First-principles data

DFT (PBEsol) gives NaLiO2 in P-6m2 (remark: doubtful: two programs disagree under PBEsol) an optical birefringence (extraordinary minus ordinary) of 0.242.
DFT (PBEsol) predicts that TaAlBa$_{2}$O$_{6}$ in Fm$\bar{3}$m has an optical birefringence (extraordinary minus ordinary) of 0.000.
r2SCAN meta-GGA predicts that HgLi$_{2}$I$_{4}$ in I$\bar{4}$2m (pressurized to 0.5 GPa) (remark: doubtful: two programs disagree under PBEsol) has an optical birefringence (extraordinary minus ordinary) of -0.003.
r2SCAN meta-GGA predicts that LuAuO2 in P63/mmc (remark: doubtful: two programs disagree under PBEsol) has an optical birefringence (extraordinary minus ordinary) of -0.148.
DFT (PBEsol) predicts that MgBaOPo in P6$_{3}$mc (remark: doubtful: two programs disagree under PBEsol) has an optical birefringence (extraordinary minus ordinary) of -0.248.
DFT (PBEsol) gives AgMgRbTe$_{2}$ in I$\bar{4}$m2 (-0.5% axial strain in the [001] direction) (remark: doubtful: two programs disagree under PBEsol) an optical birefringence (extraordinary minus ordinary) of -0.117.
DFT (PBEsol) gives Nb$_{2}$InK$_{3}$O$_{8}$ in P$\bar{3}$m1 (remark: doubtful) an optical birefringence (extraordinary minus ordinary) of 0.036.
DFT-LDA gives ZnO in F-43m an optical birefringence (extraordinary minus ordinary) of 0.000. Experiment gives ZnO (hexagonal, P63mc) a size of the birefringence of 0.016 (at 589 nm).
r2SCAN meta-GGA predicts that NiAs-type MgTe in P6$_{3}$/mmc (remark: doubtful: two programs disagree under PBEsol) has an optical birefringence (extraordinary minus ordinary) of 0.012.
DFT (PBEsol) gives Al5P4As in R3m an optical birefringence (extraordinary minus ordinary) of -0.001.
r2SCAN meta-GGA predicts that CsSbCl$_{6}$ in R$\bar{3}$ ((0001) plane strained biaxially by +1.2%) (remark: doubtful: two programs disagree under PBEsol) has an optical birefringence (extraordinary minus ordinary) of 0.030.
N12 predicts that AuCu$_{3}$I$_{4}$ in P$\bar{4}$3m has an optical birefringence (extraordinary minus ordinary) of 0.000.
r2SCAN meta-GGA predicts that VLi$_{2}$NaO$_{4}$ in I$\bar{4}$2m (remark: doubtful: two programs disagree under PBEsol) has an optical birefringence (extraordinary minus ordinary) of 0.031.
DFT (PBEsol) gives MgZn2F6 in P-31m (at 8 GPa) (remark: doubtful: two programs disagree under PBEsol) an optical birefringence (extraordinary minus ordinary) of -0.046.
DFT (PBEsol) gives ZnNaAsO$_{4}$ in I$\bar{4}$ an optical birefringence (extraordinary minus ordinary) of 0.013.
DFT (PBEsol) predicts that ordered Al$_{0.75}$In$_{0.25}$N in P$\bar{4}$3m has an optical birefringence (extraordinary minus ordinary) of 0.000.